- H interstitial near the polar-face interfaces of SiO₂ on 4H-SiC, model 3, Si-face (0001) 4H-SiC/a-SiO₂ interface 1, 1.4 Å on the SiO₂ side, bonded to 1 C in the +1 state and to 1 C in the -1 state: r2SCAN meta-GGA (remark: one site in one model; its rebonding leaves an atom further out short of a bond; the same calculation in HSE06 missed its lab check) ε(+1/0) − E_VBM, 4H-SiC 1.28 eV, ε(0/-1) − E_VBM, 4H-SiC 2.29 eV
- interstitial C near the interface of Al2O3 on 4H-SiC(0001), 4.0 Å into the amorphous Al2O3 from interface 2, the C face, (000-1), of 4H-SiC against Al2O3, bonded to 1 Al + 2 O at charge +2, bonded to 5 Al at charge -4: HSE06 hybrid DFT (remark: one site in one model; a metastable level; the glass itself may hold the carrier; includes a wider rearrangement of the stack; not converged with the cell's size; its depth differs with its charge; this method missed its lab check) ε(0/-1) − E_VBM, 4H-SiC 3.10 eV, E_CBM − ε(0/-1) in 4H-SiC 0.03 eV, (0/-1) charge transition level above the VBM of amorphous Al₂O₃ 5.18 eV, energy from the 0/-1 transition level up to the amorphous Al₂O₃ CBM 0.26 eV, ε(-2/-3) − E_VBM, 4H-SiC 2.31 eV, E_CBM − ε(-2/-3) in 4H-SiC 0.83 eV